r2SCAN+rVV10 run on Si(100) 2×1 with both atoms of every dimer bearing one H, etch step (*Si)2SiF2 + F(g) → (*Si)SiF3 + *Si• (F• breaking the Si-Si back bond; once the site has reacted with 1 HF), A = 1.18 nm² per surface cell (remark: the path was followed in a higher electronic state) finished: zero-point correction to the reaction energy (from the separated reactants to the product) = 0.06 eV